Sc2HfN3 [C2/m] by r2SCAN => theoretical density 7.52 g cm⁻³, energy relative to competing phases -3 meV per atom, cohesive energy of the solid 6.96 eV/atom, DOS(EF) 0.17 per eV per atom
Cu2MgSiTeSe3 [Cm] by r2SCAN => mean atomic volume 23.3 A^3/atom